{"compound": "MoNbSi₄", "space_group": "P4/mmm, No. 123", "method": "r²SCAN", "average volume per atom [Å^3/atom]": 14}
{"compound": "Nb₂Te₆I", "space_group": "P2₁/c, No. 14", "method": "r2SCAN+rVV10", "theoretical bandgap [eV]": 0.7}
{"compound": "Ca5Sb2O2", "space_group": "I4/mmm", "method": "HSE06", "theoretical bandgap [eV]": 1.1}
{"compound": "Ga₅PtSc", "space_group": "P4/mmm, No. 123", "method": "PBEsol", "intrinsic (phonon-limited) resistivity along the easy transport direction at room temperature [micro-ohm cm]": 15.89, "resistivity anisotropy ρ_max/ρ_min": 2.42, "resistivity of a square wire of width 8 nm at room temperature [micro-ohm cm]": 25.3}
{"compound": "Cu₃YSr₂O₆", "space_group": "C2/m, No. 12", "method": "a learned potential, on a structure that the potential relaxed and DFT didn't", "volume after relaxation with a machine-learning interatomic potential instead of DFT [Å^3/atom]": 12.55, "MLIP formation energy (MLIP-relaxed structure, no DFT relaxation) [eV per atom]": -2.148, "MLIP energy above competing phases (MLIP-relaxed structure, no DFT relaxation) [meV per atom]": 75}
{"compound": "BeIr₂YSi", "space_group": "I4mm, No. 107", "method": "PBEsol", "theoretical bandgap [eV]": 0.0}
{"compound": "LiTiCu4", "space_group": "F-43m", "method": "r²SCAN", "total magnetic moment per atom [μ_B/atom]": 0.0}
{"compound": "TiN₃Cl₃", "space_group": "Cm, No. 8", "method": "r2SCAN+rVV10", "theoretical bandgap [eV]": 1.3}